Simulation summary

Formula & Space group & Case & Functional & Remark & Substitution energy [eV] \\
\hline
orthorhombic SrMg$_{4}$Zn & Pmma & cadmium on the magnesium site (next to 6 Mg, 4 Sr and 2 Zn), 1 in 16 & PET-OMat-S (machine-learned potential) & doubtful: it relaxed to a cell whose proportions differ from the given one's by over 8% & -0.29 \\
monoclinic BaSr$_{2}$Mg & C2/m & silver on the magnesium site, 1 in 8 & PBEsol & - & -0.20 \\